| Crystal | Space group | Case | Method | Result |
|---|---|---|---|---|
| Hf$_3$Mg$_3$Tl$_2$ | Amm2, no. 38 | neutral Tl vacancy (site 1 of 2), 32-atom host supercell | LDA | DOS near E$_F$ (about ±0.4 eV) 0.696 states/eV per atom |
| NW | P6$_3$mc, no. 186 | - | RPBE | DOS near E$_F$ (about ±0.4 eV) 0.657 states/eV per atom |
| HfNTi | Cmmm, no. 65 | - | WC | DOS near E$_F$ (about ±0.4 eV) 0.488 states/eV per atom |
| WNbS2Se2 | P3m1 | Bi substituting for Nb, 1 in 4 | PBE+D3(BJ) | DOS near E$_F$ (about ±0.4 eV) 0.267 states/eV per atom |
| In$_6$LaLi | P4/mmm, no. 123 | - | PBE | DOS near E$_F$ (about ±0.4 eV) 0.470 states/eV per atom |
| CNNbTi | R3m, no. 160 | neutral C on the N site, 28-atom host supercell | PBEsol | DOS near E$_F$ (about ±0.4 eV) 0.335 states/eV per atom |
| Fe$_2$GeO$_4$ | Fd$\bar{3}$m, no. 227 | neutral Ge vacancy, 28-atom host supercell | WC | DOS near E$_F$ (about ±0.4 eV) 0.687 states/eV per atom; spin polarization around the Fermi energy -37.62 %; net spin magnetisation per cell 31.77 μ_B; largest local spin magnetic moment μ$_{spin}$ 3.550 μ_B |
| MoSiC2 | R3m | Ta substituting for Mo, 25% Ta | PBE | DOS near E$_F$ (about ±0.4 eV) 0.421 states/eV per atom |